Computed values

Formula & Symmetry & Case & Functional & Remark & Result \\
\hline
tantalum disulphide & - & 2D sheet, 2L, θ = 180°, S-over-hollow registry & PBE+D3(BJ) & - & lattice constant a 3.305 Å; mean distance to the nearest neighbour 2.468 Å; height between the outermost atoms 9.028 Å; spacing of the two layers' centres 5.888 Å \\
Cd$_2$Hg$_2$Zn$_2$Se$_3$S$_3$ & Pm & SL with (m, n) = (1, 1) & PBEsol & - & volume 25 Å³/atom \\
ordered Ti$_2$PI$_{0.5}$Br$_{0.5}$ & P$\bar{6}$m2 & SL with (m, n) = (2, 2) & revTPSS & - & volume 17 Å³/atom \\
NaAgCl$_2$ & P4/mmm & SL with (m, n) = (3, 3) & PET-MAD-S 1.6+D3(BJ) (machine-learned potential) & - & formation energy -1.4 eV/atom \\
CdHgTe2 & P3m1 & - & SevenNet-0+D3(BJ) (machine-learned potential) & - & formation energy -0.2 eV/atom \\
WMoS2Se2 & P3m1 & - & PBE+D3(BJ) & - & lattice constant a 3.214 Å; lattice constant c 12.40 Å; density 7.512 g/cm³; mean distance to the nearest neighbour 2.448 Å; mean distance from Se to its 3 nearest neighbours 2.529 Å \\
AlW$_2$ & Fmmm & - & r2SCAN+rVV10 & - & density of states within about 0.4 eV of the Fermi level 0.472 states/eV per atom \\
2H-AuAlO2 & P63/mmc & - & SevenNet-0 (machine-learned potential) & - & volume 12 Å³/atom \\
SbGaSe$_2$S & - & 2D sheet & HSEsol & doubtful & ionization potential 5.8 eV \\
NiPtAg$_2$Cu$_4$ & P4/mmm & SL with (m, n) = (1, 1) & PBEsol & - & density 11.57 g/cm³; mean distance to the nearest neighbour 2.552 Å; lattice constant a 4.283 Å; lattice constant c 5.663 Å; mean distance from Pt to its 14 nearest neighbours 2.754 Å; mean distance from Ni to its 14 nearest neighbours 2.720 Å \\
Bi$_2$Te$_2$Se & - & 2D sheet, parallel bilayer, Te-on-Se stacking & PBE+D3(BJ) & - & binding energy of the two layers 0.427 J/m² \\
Co2NiPtGe2Si2 & P4mm & 2 + 2 superlattice & PBEsol & - & formation energy -0.4 eV/atom \\
CuNiMnIn & P4/nmm & SL with (m, n) = (1, 1) & revPBE & - & magnetic moment 1.0 μB/atom \\
MgZnSe2 & Pca21 & 2 + 2 superlattice & BLYP+D3 & - & hole mass (harmonic mean over directions) 0.421 m_e \\
GaSe & - & sheet, two layers, turned 180°, Se over a hollow & vdW-DF-cx & - & binding energy of the two layers 0.281 J/m² \\
ordered Cd$_{0.25}$Mg$_{0.25}$Zn$_{0.5}$S & P3m1 & - & PBE+D3(BJ) & - & hole mass (harmonic mean over directions) 0.541 m_e \\